First-principles data

PBEsol on HSE06 geometries run on GaAs, As_Ga–V_Ga center, charge -2, spin 1/2, about Cs symmetry, nucleus: As with 3 Ga at 2.47 to 2.51 Å and 1 As at 2.54 Å, 4.19 Å from the atom with the most spin, mean of 2 alike (remark: the isotropic part lacks core polarization; in a test radical the isotropic part was over 25% off the all-electron value) finished: isotropic ⁷⁵As hyperfine coupling a = 148 MHz, axial ⁷⁵As hyperfine coupling b (A∥ = a + 2b) = 38.2 MHz